DFT results

Formula; Space group; System; Theory; Surface V_Se formation energy [eV]
Tl2CaSe2; R-3m; element: Se; r2SCAN+rVV10; 3.58
Ag3PSe4; Pmn2_1, #31; -; r2SCAN+rVV10; 0.84
rhombohedral Sb2Se3; R-3m; element: Se; r2SCAN+D4; 1.56
1T-zirconium diselenide; P-3m1, #164; -; r2SCAN+rVV10; 3.35
GaSiSe; R-3m, #166; -; r2SCAN+rVV10; 3.51
CdI2-type hafnium diselenide; -; -; r2SCAN+rVV10; 4.06
InSbSe; Pm; -; r2SCAN+rVV10; 1.33